compound; symmetry; theory; average electron effective mass [m_0]
InNa2CsCl6; R3; HISS; 0.68